Calculated properties

We ran PBEsol on rescaled r2SCAN geometries on the bound H–vacancy pair, with the vacancy on the Nb site, in NbB2 (niobium diboride) in P6/mmm, #191 (remark: not checked against measurements; the real crystal is probably full of vacancies, unlike this ideal one) and found that its base-10 logarithm of the number of vacancies per host atom needed to bind half of the hydrogen atoms at 100 °C is -16.5, its base-10 logarithm of the number of vacancies per host atom needed to bind half of the hydrogen atoms at 400 °C is -9.6 and its base-10 logarithm of the number of vacancies per host atom needed to bind half of the hydrogen atoms at 800 °C is -6.5.